Compound & System & Theory & Remark & Result \\
\hline
otherwise H-covered Si(110) & band of the bend of SiH bonded to three Si (2 modes per cell) at the reacting site after the step GeH4(g) → GeH3* + H* (at two bonded surface atoms (bare Si and bare Si)), 1.3 nm² cell & rev-vdW-DF2 & not checked against measurements; the product may have lower forms & IR intensity per cell with the field normal to the surface 1.4 km/mol \\
amorphous SiO2 with 4.1 OH per nm² & band of the Si-H stretch of SiH3 bonded to O (the higher in wavenumber of 2 such; one mode per cell) at the reacting site before the step O-H* + O-SiH3* → (O)2SiH2* + H2 (earlier: SiH3(NiPr2) binds at O-H and loses NiPr2 as HNiPr2), 1.5 nm² cell & GGA-PBEsol & not checked against measurements; one small patch, and a learned potential made the glass; rough, from few k-points & in-plane infrared intensity Ix + Iy per cell 56 km/mol \\